Q: What does PBEsol give for TiSi (titanium monosilicide) (Cmmm) (ε_[001] = -0.8%, uniaxial)?
A: The lowest Γ-point phonon frequency excluding acoustic modes (imaginary reported as negative) is 147.2 cm⁻¹.